Task: estimate the PBEsol result for rutile TiO2 with 2 Al for Ti and 1 O vacancy in 8 formula units (lowest arrangement found, (101) film clamped to the lattice of MoO2, space group P1, the ideal rutile cell's axes) (remark: not checked against measurements).
Answer: a-axis length 4.625 Å, b-axis length 4.847 Å, length of lattice vector c 2.906 Å, V per formula unit 32.49 Å3 and largest absolute difference between a cell angle and 90° 2.6 degrees

Q: What does r²SCAN+rVV10 give for the Sr2TiO4 member of the Ruddlesden-Popper homologous series (epitaxial (001) film, 0% in-plane biaxial strain, I4/mmm symmetry) (remark: not checked against measurements)?
A: The strain energy E_strain relative to the zero-stress cell is 0.0 meV per formula unit and the average in-plane stress (tensile positive) is 0.0 GPa.

Q: What does scalar-relativistic r²SCAN give for the N–Rh pair (neutral atoms, isolated) (most stable electronic state found, E = 0 for the dissociated atoms) (remark: not checked against measurements)?
A: The potential energy of interaction with the atoms 1 Å apart is 29.18 eV, the potential energy of interaction with the atoms 1.1 Å apart is 14.16 eV, the potential energy of interaction with the atoms 1.2 Å apart is 5.535 eV, the potential energy of interaction with the atoms 1.3 Å apart is 0.687 eV, the potential energy of interaction with the atoms 1.4 Å apart is -1.930 eV and the potential energy of interaction with the atoms 1.5 Å apart is -3.263 eV.

Task: estimate the CCSD(T)//ωB97X-D3(BJ) result for gaseous NiCl2(C2H4) (name: dichloro(ethylene)nickel) (remark: not checked against measurements).
Answer: vertical ionization potential 10.19 eV, vertical electron affinity (VEA) 2.62 eV, adiabatic electron affinity (EA_a) 2.94 eV and VDE (anion) 3.33 eV

Q: What does RPBE on rescaled rev-vdW-DF2 geometries give for the Si-terminated TaSi2(10-12) surface with one Si atom at 1.9 Å depth replaced by F (F shifts off the site during geometry optimization) (remark: the same calculation in rev-vdW-DF2 missed its lab check on pure metals)?
A: The formation energy of substitutional F on the Si site relative to HF(g) − 1/2 H2(g) and Si(s) is 1.81 eV and the energy of the impurity at this site relative to the same kind of site 4.2 Å deep (negative means more stable here) is -1.56 eV.

Q: What does HSE06 on r²SCAN geometries give for an O atom (bonded to 1 Ga and 3 Zn at 1.81 to 2.04 Å) in a-InGaZnO (In:Ga:Zn = 1:3:2) (quenched, defect-free, sample ID 4) (remark: such values missed their lab check; a learned potential made the glass; the sign means little, as η is near 1)?
A: The NQCC C_Q for ¹⁷O is 2.74 MHz.

Task: estimate the scalar-relativistic MP2 result for an isolated pair of neutral I and Ta atoms (lowest electronic state found, head-on collision, by centre-of-mass energy) (remark: not checked against measurements; lacks spin-orbit coupling, which matters here).
Answer: minimum internuclear distance at a collision energy of 10 eV 1.775 Å, minimum internuclear distance at a collision energy of 30 eV 1.556 Å and minimum internuclear distance at a collision energy of 100 eV 1.264 Å

Q: What does CCSD(T)//ωB97X-D3(BJ) give for the dissociation of TaO2Br into TaO2 and Br in the gas phase (remark: not checked against measurements)?
A: The 0 K bond dissociation energy is 3.91 eV.

Task: estimate the ωB97X-D3(BJ) result for the abstraction TS for PtCl2(CO)2(g) + SiH3(g) → PtCl(CO)2(g) + SiH3Cl(g) (reaction path with 2S+1 = 2).
Answer: modulus of the imaginary frequency ω‡ 61 cm-1, internuclear distance R(Pt–Si) of the additional bond between the two reactant fragments 2.42 Å, bond order (Mayer) of the additional Pt···Si bonding interaction between the reactants 0.65, internuclear distance R(Cl–Si) of the additional bond between the two reactant fragments 3.08 Å, bond order (Mayer) of the additional Cl···Si bonding interaction between the reactants 0.13 and Hirshfeld fragment charge (first reactant) 0.03 e

Q: What does transition-state theory with Eckart tunneling on r²SCAN-D4//ωB97X-D3(BJ) give for the gas-phase ligand exchange SiH(CH3)3 + SiH2Cl2 → SiHCl(CH3)2 + SiH2ClCH3 (remark: not checked against measurements)?
A: The log10(k∞/cm³ molecule⁻¹ s⁻¹) at 100 °C is -46.4, the log10(k∞/cm³ molecule⁻¹ s⁻¹) at 200 °C is -39.8, the log10(k∞/cm³ molecule⁻¹ s⁻¹) at 300 °C is -35.5 and the log10(k∞/cm³ molecule⁻¹ s⁻¹) at 400 °C is -32.4.

Q: What does r2SCAN give for a magnesium atom occupying a silicon lattice site adjacent to a magnesium atom occupying a silicon lattice site in 4H-SiC (P6_3mc) (4H polytype, charge -1, C1 but nearly Cs symmetry, local vibrational mode: the 2nd highest of 3, mostly of atoms other than the defect's Mg, in a phonon gap) (remark: the ground state's spin is unsure)?
A: The fraction of the mode's kinetic energy on a C atom 2.09 Å from the defect's Mg atom is 0.60, the kinetic energy distribution (KED) fraction for one silicon atom in the vicinity of the defect is 0.06 and the proportion of the vibrational mode's kinetic energy localised on the magnesium of the defect is 0.05.

Task: estimate the PBE0-D3(BJ)//ωB97X-D3(BJ) result for the gas-phase ion-pair dissociation e⁻ + ZnClI → ZnI⁺ + Cl⁻ + e⁻ (remark: not checked against measurements).
Answer: thermodynamic threshold (T = 0 K) 9.07 eV

Task: estimate the HSE06 result for a barium atom occupying an aluminum lattice site in AlN.
Answer: dNN(Ba–N) at q = +2 2.34 Å, Ba off-site displacement, q = +2 0.15 Å, dNN(Ba–N) at q = +1 2.33 Å, Ba off-site displacement, q = +1 0.18 Å, dNN(Ba–N) at q = 0 2.36 Å and Ba off-site displacement, q = 0 0.16 Å

Q: What does LAK on r²SCAN geometries give for an In atom (neighbours O at 2.03, 2.08, 2.13 and 2.14 Å; nearest metal Zn at 2.94 Å; 2.15 Å from the defect) at an O vacancy (charge +2; the missing O was bonded to 4 In; nearest metals In at 2.1 Å, In at 2.2 Å, In at 2.4 Å, In at 2.8 Å and Zn at 3.0 Å) in amorphous InZnO_x (In/Zn = 1/2) (remark: such values missed their lab check, which had only other elements; a learned potential made the glass; includes a lasting rearrangement of the glass; the sign means little, as η is near 1)?
A: The ¹¹⁵In nuclear quadrupole coupling constant (C_Q) is -192 MHz and the quadrupolar asymmetry parameter ηQ is 0.90.

Task: estimate the harmonic transition-state theory on RPBE//rev-vdW-DF2 result for the reaction SiH4* → SiH3* + H* on Ni/Si-terminated NiSi(111) precovered with 1.9 acac per nm² (1.54 nm² cell, acac: acetylacetonate).
Answer: log10 of the reverse reaction rate per site in s⁻¹ at unit coverages and 300 °C 1.5 and log10(reaction probability per collision from the gas) at 300 °C, site blocking by the layer ignored -7.6

Task: estimate the harmonic transition-state theory on optB88-vdW//rev-vdW-DF2 result for *SiHCl2 → *SiHCl + *Cl over Rh(211) (remark: the same calculation in rev-vdW-DF2 missed its lab check on barriers).
Answer: decadic logarithm of the forward rate coefficient in s⁻¹ at 200 °C 12.2, decadic logarithm of the forward rate coefficient in s⁻¹ at 300 °C 12.2, decadic logarithm of the forward rate coefficient in s⁻¹ at 400 °C 12.3 and log10 of the reverse reaction rate per site in s⁻¹ at unit coverages and 300 °C 5.2

Task: estimate the HSE06 on r²SCAN geometries result for an In atom (bonded to 6 O; 3.82 Å from the defect) at an O vacancy holding two H (charge 0; as two H on metals; the missing O was bonded to 1 In, 1 Ga and 1 Zn; nearest metals Ga at 1.9 Å, Zn at 2.3 Å, In at 2.5 Å, Ga at 2.8 Å and Ga at 3.1 Å) in am-InGaZnO4 (remark: such values missed their lab check, which had only other elements; a learned potential made the glass; includes a lasting rearrangement of the glass).
Answer: ¹¹⁵In nuclear quadrupole coupling constant (C_Q) -124 MHz

Q: What does HSE06 give for germanium interstitial migration in MgO (path: the lowest for long-range travel within one plane, charge 0) (remark: not checked against measurements)?
A: The E_mig is 0.37 eV, the ΔVm (> 0 if the migration barrier rises under compression) is 1.5 Å3, the lowest slope of migration energy vs. tensile biaxial strain in the (001) plane among hop orientations is -166 meV/%, the rate of change of the diffusion barrier with equibiaxial tensile strain in the (001) plane, highest value over orientations is 51 meV/%, the (∂Em/∂ε)_min over orientations, uniaxial stress along [110], tension positive is -109 meV/% and the maximum strain derivative of the migration barrier over orientations, uniaxial stress along [110] (tensile strain positive) is 119 meV/%.

Q: What does HSE06 (relaxed in HSE06) give for H at an interstitial site in amorphous In-Ga-Zn oxide (In:Ga:Zn = 3:2:1 at. ratio) (site-averaged) (remark: a learned potential made the glass; not checked against measurements; in r2SCAN it would probably ionise first at some sites)?
A: The min. hopping barrier (single hop), H moving among metals, charge state -1 is 0.78 eV.

Task: estimate the r²SCAN+rVV10 result for NaCl-type Al0.75Sc0.25N with Y substituting 12.5% of the cations (no applied stress, one SQS realization with cell contents Al30Sc12Y6N48).
Answer: effective coordination number of nitrogen 5.4 and mean bond length around N 2.113 Å

Task: estimate the scalar-relativistic r²SCAN result for the Br–Os pair (neutral atoms, isolated) (most stable electronic state found, E = 0 for the dissociated atoms) (remark: not checked against measurements; lacks spin-orbit coupling, which matters here).
Answer: potential energy of interaction with the atoms 1.1 Å apart 133.4 eV, potential energy of interaction with the atoms 1.2 Å apart 83.35 eV, potential energy of interaction with the atoms 1.3 Å apart 51.95 eV, potential energy of interaction with the atoms 1.4 Å apart 31.97 eV, potential energy of interaction with the atoms 1.5 Å apart 19.12 eV and potential energy of interaction with the atoms 1.6 Å apart 10.44 eV

Task: estimate the r²SCAN + harmonic transition-state theory result for B migration by the interstitial mechanism in Ti (P63/mmc) (in the fastest direction, within the (001) plane, under 1 bar each of B2H6 and H2, as if the solution stayed dilute and no compound formed) (remark: this method missed its lab check on diffusivities; beyond the dilute limit, so only a formal value).
Answer: common logarithm of the permeability coefficient in atoms per metre per second at 100 °C 17.6, common logarithm of the permeability coefficient in atoms per metre per second at 400 °C 22.3 and common logarithm of the permeability coefficient in atoms per metre per second at 800 °C 24.7

Task: estimate the rev-vdW-DF2//r²SCAN+rVV10 result for the reaction WCl5 → WCl4* + Cl* at a full inhibitor layer of bis(dimethylamino)dimethylsilane (bound by SiMe2(NMe2)2 → SiC4H12N* + C2H6N*; 1.3 per nm²), less one molecule per cell, on bare W(110) (1.48 nm² cell) (remark: not checked against measurements; from a constrained structure, not a true saddle).
Answer: energy of the transition state with respect to the separated reactants -5.93 eV

Q: What does RPBE on r²SCAN+rVV10 geometries give for one Ru atom on free-standing graphene with a divacancy rebuilt as three pentagons and three heptagons (remark: not checked against measurements)?
A: The trans-sheet penetration energy barrier measured from the as-landed position is 3.31 eV.

Q: What does harmonic transition-state theory on r²SCAN+rVV10//rev-vdW-DF2 give for the reaction Ti(N(CH3)2)2Cl2* → Ti(N(CH3)2)Cl2* + N(CH3)2* on Al-terminated γ-TiAl(110) (remark: the same calculation in rev-vdW-DF2 missed its lab check on barriers; the slab's lower magnetic state isn't used)?
A: The decadic logarithm of the forward rate coefficient in s⁻¹ at 200 °C is 6.1, the decadic logarithm of the forward rate coefficient in s⁻¹ at 300 °C is 7.4, the decadic logarithm of the forward rate coefficient in s⁻¹ at 400 °C is 8.4, the log10 of the reverse reaction rate per site in s⁻¹ at unit coverages and 300 °C is 6.3 and the log10 γ at 300 °C, γ = reaction probability per gas-surface collision is 0.0.

Task: estimate the HSE06 (relaxed in HSE06) result for O at an interstitial site in amorphous In-Ga-Zn oxide (In:Ga:Zn = 4:1:1 at. ratio) (where, in charge state 0, a peroxide bond joins an O lying 2.16 and 2.18 Å from two In atoms to an O lying 2.07 Å from Zn and 2.32 and 2.40 Å from two In atoms) (remark: a learned potential made the glass; not checked against measurements, and a related check on crystals missed; one site in one model).
Answer: correlation energy U -0.85 eV

Q: What does r2SCAN give for the recoil ejection of F from the surface of H-terminated Si(100)-(2×1) (one H per dimer atom) after addition of 0.8 HF per nm² (fluorine at the very top of the slab, attached through 1 F–Si bond, recoiling perpendicularly outward, 0 K, 1.18 nm² cell)?
A: The F–Si bond length to the surface before the recoil is 1.62 Å and the q_Bader of the kicked F (before the kick) is -0.86 e.

Task: estimate the HSE06 ΔSCF on r²SCAN+rVV10 geometries result for a surface Hf atom (bonded to 6 O and H; 1.6 Å below the adsorbate-free surface's top heavy atom) beside reacted SiH3Cl (split into SiH3 (on Hf and O) and Cl (on Hf)) on hydroxylated monoclinic HfO2(-111), with 2.3 terminal OH and 2.3 bridging OH per nm² (coverage 0.76 per nm²) (remark: its lab check passed, but had no case like this; other products may be lower; less sure for a transition metal in a compound).
Answer: ΔEB(Hf 4f7/2) relative to the substrate line 0.20 eV

Q: What does r2SCAN give for a substitutional vanadium impurity in Ag?
A: The solute local moment is 2.9 Bohr magnetons and the ΔM_tot (defective minus pristine cell) is 3.6 Bohr magnetons.

Task: estimate the harmonic transition-state theory on RPBE//rev-vdW-DF2 result for the reaction Ti(N(CH3)2)2* → Ti(N(CH3)2)* + N(CH3)2* on Si-terminated C54-TiSi2(111).
Answer: decadic logarithm of the forward rate coefficient in s⁻¹ at 200 °C 13.0, decadic logarithm of the forward rate coefficient in s⁻¹ at 300 °C 13.1, decadic logarithm of the forward rate coefficient in s⁻¹ at 400 °C 13.1 and log10 of the reverse reaction rate per site in s⁻¹ at unit coverages and 300 °C 11.3

Q: What does HISS give for an H at an O vacancy site in amorphous Ga Zn oxide with Ga and Zn in the atomic ratio 1:2 (site-averaged) (remark: a learned potential made the glass; not checked against measurements)?
A: The reaction energy per H for filling the vacancy from H2 gas (negative = favorable), charge state 0 when empty and +1 when filled, Fermi level at the CBM is 0.14 eV and the reaction energy per H for filling the vacancy from H2 gas (negative = favorable), charge state +2 when empty and +1 when filled, Fermi level at the CBM is -1.59 eV.

Task: estimate the scalar-relativistic r²SCAN result for the Pd–Sn pair (neutral atoms, isolated) (unrestricted formalism, lowest electronic state obtained).
Answer: net number of unpaired electrons at 0.9 Å 2, net number of unpaired electrons at 1 Å 2, net number of unpaired electrons at 1.1 Å 2, net number of unpaired electrons at 1.2 Å 2, net number of unpaired electrons at 1.3 Å 2 and net number of unpaired electrons at 1.4 Å 2